Formula	Symmetry	System	Functional	Result
CdPb5S8Sn2	No. 8	lattice fixed to that of Pb5CdSn2Se8	HSE06	calculated lowest direct bandgap 1.855 eV
As2AuK4Rb	No. 166	-	MACE-MPA-0 (machine-learned potential)	frequency of the lowest Γ-point optical mode (negative values denote imaginary frequencies) 41.59 cm⁻¹
LiZrPdIn	P4/nmm	-	MACE-MPA-0 (machine-learned potential)	atomic volume 18.7 Å³ per atom
NbPd6V	No. 187	-	MACE-MPA-0 (machine-learned potential)	single-crystal elastic constant C44 45.06 GPa; Poisson's ratio (Voigt–Reuss–Hill average) 0.330; isotropic aggregate VP 5.020 km s⁻¹; polycrystalline shear wave velocity 2.527 km s⁻¹; Debye temperature (elastic) 339.4 K